Calculated properties

* CrPt$_{5}$ (P4/mmm, No. 123): r2SCAN meta-GGA elastic constant C13 194.9 GPa, elastic constant C33 332.7 GPa, elastic constant C44 85.70 GPa, largest spin moment on one atom 3.001 μB, Poisson's ratio (Hill average) 0.348, longitudinal speed of sound in a polycrystal 4.311 km/s
* Tl$_{2}$LiMnH$_{6}$ (P-3m1, No. 164): GGA-PBEsol elastic constant C13 11.74 GPa, elastic constant C33 67.41 GPa, elastic constant C44 6.43 GPa, largest spin moment on one atom 2.054 μB, magnetocrystalline anisotropy (positive for an easy axis) 0.016 meV/atom, magnetocrystalline anisotropy per volume (positive for an easy axis) 0.226 MJ/m³
* Hf2C (P-3m1), on the lattice of Ta2C: r2SCAN meta-GGA elastic constant C13 149.7 GPa, elastic constant C33 463.9 GPa, elastic constant C44 70.32 GPa, Poisson's ratio (Hill average) 0.312, longitudinal speed of sound in a polycrystal 5.274 km/s, transverse speed of sound in a polycrystal 2.756 km/s
* Fe3ZnCd2 (P4/mmm): DFT-LDA elastic constant C13 123.9 GPa, elastic constant C33 181.8 GPa, elastic constant C44 90.98 GPa, largest spin moment on one atom 2.474 μB, magnetocrystalline anisotropy (positive for an easy axis) 0.060 meV/atom, magnetocrystalline anisotropy per volume (positive for an easy axis) 0.706 MJ/m³